crystal & case & method & shortest C–Ir bond length between adsorbate and surface [angstrom] & length of the C–H bond in the adsorbed state [angstrom] & length of the C–O bond in the adsorbed state [angstrom] & length of the O–H bond in the adsorbed state [angstrom] \\
\hline
CHOH on PF3-precovered Ir(111) (2.9 PF3/nm²) & 1.03 nm² cell & rev-vdW-DF2 & 1.91 & 1.10 & 1.31 & 0.99 \\